formula & system & theory & remark & result \\
\hline
a-GaZnO (Ga:Zn = 1:2) & O atom (neighbours Zn at 1.95 Å (which has 4 O), Zn at 1.95 Å (4 O), Zn at 1.99 Å (3 O), Zn at 2.06 Å (4 O); 2.98 Å from the defect) at an O vacancy (charge 0; the missing O was bonded to 1 Ga and 2 Zn; nearest metals Zn at 1.3 Å, Ga at 1.6 Å, Zn at 1.7 Å, Zn at 3.4 Å and Ga at 3.5 Å) & LAK with a full core hole on r2SCAN geometries & such values missed their lab check; a learned potential made the glass & shift of the onset of the O K-edge absorption (relative to the same atom without the defect) -0.43 eV; shift of the centroid of the O K-edge absorption (relative to the same atom without the defect) 0.19 eV \\
a-InGaO (In:Ga = 2:1) & Ga atom (with a share of the trapped electrons; neighbours O at 1.86, 1.90, 2.04 and 2.17 Å; nearest metal In at 2.71 Å; 1.86 Å from the defect) at an O vacancy with one H 2.8 Å away (charge -1; as H on metal; the missing O was bonded to 2 In and 2 Ga; the metals nearest to the vacant site are In at 1.8 Å, Ga at 1.9 Å, In at 2.2 Å, Ga at 2.5 Å and Ga at 3.6 Å) & LAK ΔSCF on r2SCAN geometries & not checked against measurements; a learned potential made the glass; metals trap two of the electrons, and in HSE06 such forms are almost never as stable as charge +1; includes a lasting rearrangement of the glass; without the cell's charged background, about 0.2 eV higher per unit of positive charge & core-level Ga 2p binding-energy shift (relative to its element's mean in the defect-free film) -0.52 eV \\